Within r²SCAN+rVV10, the ligand transfer F* + Htfac → tfac* + HF (tfac = trifluoroacetylacetonate), which hands tfac to a top Li atom (originally bonded to 5 F) on (100) facet of LiF (surface area of 1.18 nm² per cell) (remark: the saddle may be that of another motion) is found to have a r(O-Li) at the TS, bond formed of 2.00 Å, a r(H-F) at the TS, bond formed of 0.95 Å, a H-O separation at the saddle point (bond broken in the reaction) of 2.30 Å and a ν_imag of the transition state (lower bound) of 497 cm-1.